Simulation summary

At the HSE06 hybrid DFT level, interstitial C in zinc-blende GaAs (F-43m) (charge 0, spin 1, about Cs symmetry, nucleus: Ga with 4 As at 2.41 to 2.44 Å, 3.52 Å from the atom with the most spin, mean of 2 alike) shows an atomic spin population (Voronoi partitioning) of 0.043 electrons, a s-projected spin magnetization within the atom's PAW sphere of 0.008 electrons, an atomic p spin population ρp (PAW sphere) of 0.019 electrons and an integrated d spin density inside the atomic PAW sphere of 0.012 electrons.

At the rev-vdW-DF2//r2SCAN+rVV10 level, the reaction N-H* + MoO2Cl2 → N-MoO2Cl* + HCl at a full inhibitor layer of 2,2,6,6-tetramethyl-3,5-heptanedione (enol) (bound by Hthd + NH2* → C11H19O2* + NH3; 1.7 per nm²), less one molecule per cell, on amorphous Si3N4 with surface densities of 4.3 NH2 and 4.3 NH per nm² (1.16 nm² surface unit cell) (remark: not checked against measurements; its edge-sharing tetrahedra may be unusually reactive; one patch of a glass that a learned potential made; the reference layer relaxed to a lower form; the slab has a lower form) shows an apparent barrier (transition state vs. separated reactants) of 0.09 eV, an activation barrier from the adsorbed state of 1.01 eV, a reaction energy from the separated reactants to the adsorbed products of -0.25 eV and a reaction energy between isolated reactants and isolated products of 0.12 eV.

According to DFT (PBEsol), monoclinic P21/c ZrO2 (polar-phase (001) in-plane lattice, ε∥ = -3%, this phase in its lowest-energy epitaxial orientation) (remark: not checked against measurements) has a mean static relative permittivity at constant strain of 19.3, a strain-clamped static relative permittivity normal to the film, longest cell axis out of plane and unique twofold axis in plane of 16.3, a mean optical dielectric constant of 5.36, a minimum principal value of the static relative permittivity tensor at fixed strain of 16.1, an intermediate principal value of the clamped static dielectric tensor of 20.2 and a maximum principal static dielectric constant, strain-clamped of 21.5.

According to RPBE, AlCl adsorbed on bare Cu(111) (coverage 1.14 per nm², intact) (remark: the same calculation in r2SCAN+rVV10 missed its lab check) has an adsorption energy E_ads (negative = exothermic) of -1.77 eV.

According to HSE06 hybrid DFT, the P21/c monoclinic phase of HfO2 with Y dopants on 9.38% of cation sites and P co-dopants on 9.38% (0 GPa, Hf26Y3P3O64 quasirandom supercell, single configuration) (remark: not checked against measurements) has a shortest pseudocubic lattice parameter of 5.154 Å, an intermediate pseudocubic lattice parameter of 5.234 Å and a maximum pseudocubic lattice parameter of 5.401 Å.

According to r2SCAN meta-GGA, rhombohedral InGaZnO4 (R3m) with Lu substituting for 25% of the In (3.1×10²¹ dopants per cm³) (crystalline, separate Ga and Zn layers, periodic dopants (q = 0), undoped r2SCAN cell, w/o SOC) (remark: not checked against measurements) has a host-band free-carrier count per dopant of 0.00.

At the ωB97M-V//PBE0-D3(BJ) level, the gas-phase reaction GaMe(NMe2)2 → Ga(NMe2)2 + Me (remark: not checked against measurements) shows a DH_298 (bond dissociation enthalpy) of 324.6 kJ/mol, a reaction Gibbs energy, ΔrG, at T = 298 K and p = 1 bar of 279 kJ/mol, a reaction Gibbs energy, ΔrG, at T = 500 K and p = 1 bar of 247 kJ/mol and a reaction Gibbs energy, ΔrG, at T = 700 K and p = 1 bar of 216 kJ/mol.

At the PBE0-D3(BJ)//ωB97X-D3(BJ) level, the gas-phase dissociation Si(iBu)F2 → SiF2 + iBu (remark: not checked against measurements) shows a bond strength (BDE, 0 K) of 1.79 eV.

According to r2SCAN+rVV10, a full inhibitor layer of pyrrole (bound by pyrrole → C4H4N* + ½ H2) on bare TiN(100) (1.78 nm² cell, 3.9 molecules per nm²) has a Φ of 4.45 eV.

At the DFT-LDA level, indium-doped HfO2 in the polar Pca2_1 phase, In on 6.25% of cation sites with compensating V_O on 1.56% of O sites ((111) layer strained biaxially by -2%, random alloy modelled by a single Hf30In2O63 SQS, no domain walls, long axis as 1 and polarization direction as 3, fluorite taken as the nonpolar reference) (remark: not checked against measurements) shows a piezoelectric stress coefficient e33 of -1.63 C/m², a piezoelectric stress coefficient e31 of -0.91 C/m², a piezoelectric stress coefficient e32 of -1.27 C/m², a piezoelectric stress coefficient e15 of 0.00 C/m² and a piezoelectric stress coefficient e24 of 0.73 C/m².

At the r2SCAN meta-GGA level, a Sb_Ga center in alpha-GaN (lowest-energy configuration for each charge state) (remark: not checked against measurements) shows a V_rel (q = +2, EF = VBM) of 8.2 Å³, a charge-state +2 relaxation volume, Fermi level pinned to the conduction band edge of 19.6 Å³, a linear strain dependence of the formation energy under in-plane biaxial tension on (001), defect charge +2, Fermi level pinned at the valence band edge of -220 meV/% and a first derivative of the defect formation energy with respect to tensile strain, [100] uniaxial stress, q = +2, Fermi level pinned at the top of the valence band of -74 meV/%.

At the r2SCAN+rVV10//rev-vdW-DF2 level, CH3CH(CH3)NCHCHNH adsorbed on Ni/Si-terminated NiSi(111) (remark: the same calculation in rev-vdW-DF2 missed its lab check on binding energies; the surface itself rearranges) shows a harmonic Gibbs free energy of adsorption at 10 Pa and 200 °C of -2.54 eV, a harmonic Gibbs free energy of adsorption at 10 Pa and 300 °C of -2.20 eV and a harmonic Gibbs free energy of adsorption at 10 Pa and 400 °C of -1.88 eV.

According to r2SCAN on r2SCAN+rVV10 geometries, a surface Al atom (bonded to 6 O; 0.7 Å below the adsorbate-free surface's top heavy atom) beside the adsorbed product of the step SiMe2(NMe2)2 → SiMe2(NMe2)* + NMe2* on clean α-Al2O3(0001) (surface concentration Γ = 0.73 nm⁻²) (remark: the product may have lower forms) has a ground-state q_Bader(Al) of 2.49 e and a QTAIM charge of Al in the presence of the core hole, including the hole's charge of 2.92 e.

According to DFT (PBEsol), Au on Ir's site at the 1/2⟨110⟩ edge dislocation in Ir (Fm-3m) (b = 1/2⟨110⟩, line direction ⟨112⟩, slip plane (111), defect spacing of 9.4 Å along the line) has a nearest-neighbor distance of Au in the bulk of 2.75 Å and a Lowdin charge of Au, bulk of 0.54 e.

According to HSE06 hybrid DFT, interstitial H atom in the vicinity of the a-Al2O3/a-In3GaZn2O8 interface (3.2 Å deep in the amorphous Al2O3 measured from interface #1, number of bonds: 1 to O for charge +1 e, 3 to Al for charge -1 e) (remark: one site in one model; shallow levels aren't counted) has an equilibrium charge state over the entire bandgap of amorphous In3GaZn2O8 of 1 e.

According to LAK on r2SCAN geometries, an In atom (neighbours O at 2.09, 2.13, 2.15, 2.20 and 2.22 Å; nearest metal Zn at 2.95 Å; 4.9 Å from the defect) at an O vacancy (charge +1; the missing O was bonded to 2 In and 2 Zn; nearest metals In at 2.0 Å, Zn at 2.1 Å, In at 2.2 Å, Zn at 2.9 Å and Zn at 3.5 Å) in amorphous In-Zn mixed oxide with a molar In-to-Zn ratio of 1:2 (remark: a learned potential made the glass; it may ionize in a larger cell; this form is never the stable one in HSE06) has a s-projected atomic spin population (PAW sphere) of 0.003 electrons, a p-electron spin moment of the atom within its PAW sphere of 0.001 electrons and a d contribution to the atomic spin moment inside the PAW sphere of 0.000 electrons.

According to HSE06-D3(BJ)//r2SCAN+rVV10, the reaction Hf(NMe2)4 → Hf(NMe2)3* + NMe2* (dissociative adsorption) on clean (-111) facet of monoclinic HfO2 (surface cell area 1.31 nm²) (remark: r2SCAN+rVV10 missed its lab check on barriers; a higher saddle may lie on the way; other bonds change too; the saddle covers only a later part of the step) has an activation energy from the adsorbed state of 1.15 eV, an apparent activation energy (TS relative to the separated reactants) of -2.90 eV and a reverse activation energy of 0.38 eV.

At the ωB97M-V//ωB97X-D3(BJ) level, the gas-phase dissociative electron attachment e⁻ + PtOBr → PtO + Br⁻ (remark: not checked against measurements; a ground state's spin is unsure; spin-contaminated) shows a reaction threshold energy from thermochemistry at 0 K of -0.48 eV.

At the ωB97X-D3(BJ) level, gaseous AlH(NiPr2) (name: (diisopropylamido)hydridoaluminium) shows a stockholder (Hirshfeld) charge on Al of 0.31 e, a Hirshfeld (stockholder) charge of the terminal H directly attached to the central Al of -0.16 e, a Hirshfeld charge on the diisopropylamido ligand of -0.16 e, an unpaired spin population on aluminum from Hirshfeld analysis of 0.78, a Hirshfeld spin on the terminal H bound directly to the central Al of 0.10 and a Hirshfeld spin population on the diisopropylamido ligand of 0.11.

At the r2SCAN meta-GGA level, cleavage on the (110) plane of TiO2 (P4_2/mnm) (rutile phase, oxygen termination on both faces, cut through a 0.71 Å interlayer gap) (remark: not checked against measurements) shows an unrelaxed cleavage energy (total for both faces) of 3.33 J/m^2, a maximum traction under rigid separation of 26.0 GPa, a displacement jump at peak traction of 0.45 Å and a rigid decohesion energy per bond crossing the cleavage plane of 2.00 eV.

At the HSE06+rVV10 on r2SCAN+rVV10 geometries level, individual Mo atom on a free-standing 1H-WS2 membrane with a defect cut from its upper face by removing one W and three S atoms bonded to it (where the adatom comes to rest from above, 2D periodic sheet model with 77 atoms) shows a HOMO energy relative to the vacuum level on the atom's side of -5.81 eV and a lowest unoccupied molecular orbital (LUMO) energy with respect to the vacuum on the atom's side of the sheet of -4.77 eV.

According to ωB97M-V//ωB97X-D3(BJ), the gas-phase ion-pair formation e⁻ + Rh(Me-amd) → Rh⁺ + Me-amd⁻ + e⁻ (Me-amd: N,N'-dimethylacetamidinato) (remark: not checked against measurements; a ground state's spin is unsure; an atom's spin-orbit lowering may be too small) has a reaction threshold energy from thermochemistry at 0 K of 8.44 eV.

According to r2SCAN-D4//PBE0-D3(BJ), the gas-phase reaction cyclo[CH(SiH3)CHCHCHCH] → cyclo[C(SiH3)CHCHCHCH] + H (remark: not checked against measurements) has a reaction enthalpy at 298 K of 333.9 kJ/mol.

At the ωB97X-D3(BJ) level, an intermediate of the gas-phase ligand exchange TiBr4 + Al(CH3)3 → Ti(CH3)Br3 + Al(CH3)2Br (singlet, with both the old and the new bonds) shows a r(Al–Br) for the bond made in the reaction of 2.36 Å and a bond order (Mayer) of the Al–Br bond formed on going from reactants to products of 0.70.

At the transition-state theory on PBEsol level, a single Rh adatom on W(211) (remark: the same calculation in r2SCAN+rVV10 missed its lab check on barriers) shows a single-path hopping rate in the most favourable direction at 25 °C of 2600 s⁻¹, a single-path hopping rate in the most favourable direction at 100 °C of 160000 s⁻¹, a single-path hopping rate in the most favourable direction at 250 °C of 1.7e+07 s⁻¹ and a single-path hopping rate in the most favourable direction at 400 °C of 2.3e+08 s⁻¹.

According to HSE06-D3(BJ)//r2SCAN+rVV10, the reaction MoCl5 → MoCl4* + Cl* at a full inhibitor layer of butanethiol (bound by BuSH + OH* → C4H9S* + H2O; 5.7 per nm²) on wurtzite-type CoO(0001) surface with a bridging OH coverage of 5.7 nm⁻² (model of the native oxide of Co) (1.40 nm² surface unit cell) (remark: not checked against measurements; a surface atom is drawn up, over an unknown barrier; its electronic state is in doubt; other bonds change too) has a reaction energy from the separated reactants to the adsorbed products of -0.52 eV.

According to PW6B95-D3(BJ)//ωB97X-D3(BJ), the gas-phase protolysis SiH(CH3)3 + HI → SiI(CH3)3 + H2 (remark: the same calculation in ωB97M-V missed its lab check on activation energies) has a H(TS) − H(separated reactants) at 298 K on the singlet (S = 0) surface of 111.2 kJ/mol.

At the B2GP-PLYP-D3(BJ)//ωB97X-D3(BJ) level, the gas-phase dissociative ionization e⁻ + ZnH(OtBu) → Zn(OtBu) + H⁺ + 2 e⁻ (remark: not checked against measurements) shows a reaction threshold energy from thermochemistry at 0 K of 16.94 eV.

According to optB88-vdW//rev-vdW-DF2, MoO2(NH2)Br_ads + H_ads → MoO2(NH2)_ads + HBr_ads on Mo2N(001) (β phase, Mo/N-terminated) (remark: the same calculation in rev-vdW-DF2 missed its lab check; the program warned about an electronic state; probably too high; no saddle, and the path may rise further; the top lies below the separated reactants or products) has a top of the proposed energy profile, referenced to the individually adsorbed reactants of 2.19 eV.

According to r2SCAN molecular dynamics, one impact of a neutral 50 eV Ar atom on p(2×2) asymmetric-dimer model of clean Si(100) (arriving at 90° to the surface plane, directed at a point 0.1 Å from the highest silicon atom, line of approach 0.10 Å from top Si and 1.82 Å from Si 1.4 Å down from the top, target at 0 K, depths beneath the host's outermost atom, negative toward the vacuum) (remark: one trajectory, not a mean) has a projectile depth after 0.8 fs of -3.77 Å, a projectile depth after 5 fs of -3.12 Å, a projectile depth after 9.2 fs of -2.47 Å, a projectile depth after 13.5 fs of -1.82 Å, a projectile depth after 18.1 fs of -1.19 Å and a projectile depth after 19.2 fs of -1.08 Å.

At the DFT (PBEsol) level, a pseudomorphic monolayer of Ni on Ru(0001) (remark: the added element's arrangement is assumed) shows a surface d-band centre of Ni, referenced to the Fermi energy of -1.23 eV.

At the r2SCAN meta-GGA level, crystalline Si3Ge (P-4m2) with 7.5×10²⁰ cm⁻³ of Sb impurities at 6.25% Ge-site occupancy (periodically doped ordered alloy, neutral impurities, r2SCAN cell parameters from before doping, excluding SOC) (remark: the same calculation in HSE06 missed its lab check) shows an electron optical mass parallel to c for the rigid-band host at equal carrier concentration of 0.426 m_0 and an optical effective mass normal to c of the undoped host at the same electron density in the rigid-band approximation of 0.453 m_0.